an isolated pair of neutral O and Cd atoms (lowest electronic state found, relative to the separate atoms) was studied in scalar-relativistic MP2 (remark: not checked against measurements), where its interatomic potential at 1.8 Å equals -1.290 eV and its interatomic potential at 2 Å equals -1.013 eV.

the isolated neutral Li–B diatomic system (lowest state found, referenced to the free atoms) was studied in scalar-relativistic LDA (remark: not checked against measurements), where its interatomic potential at 0.6 Å equals 34.35 eV, its interatomic potential at 0.7 Å equals 21.92 eV, its interatomic potential at 0.8 Å equals 14.90 eV, its interatomic potential at 0.9 Å equals 10.46 eV, its interatomic potential at 1 Å equals 7.275 eV and its interatomic potential at 1.1 Å equals 4.837 eV.

the isolated neutral He–Ti diatomic system (lowest state found, referenced to the free atoms) was studied in scalar-relativistic LDA (remark: not checked against measurements), where its interatomic potential at 0.05 Å equals 8930.8 eV, its interatomic potential at 0.07 Å equals 5682.0 eV, its interatomic potential at 0.1 Å equals 3379.3 eV, its interatomic potential at 0.125 Å equals 2390.5 eV, its interatomic potential at 0.15 Å equals 1781.3 eV and its interatomic potential at 0.2 Å equals 1090.3 eV.

Within scalar-relativistic r2SCAN, an isolated pair of neutral Cl and Pb atoms (lowest electronic state found, relative to the separate atoms) (remark: not checked against measurements; lacks spin-orbit coupling, which matters here) is found to have an interatomic potential at 1.6 Å of 12.19 eV, an interatomic potential at 1.8 Å of 2.731 eV, an interatomic potential at 2 Å of -1.556 eV and an interatomic potential at 2.2 Å of -3.316 eV.